At the r²SCAN level, InAl4Sb5 [Cm] shows a hole mass (harmonic mean over directions) of 0.200 m_e.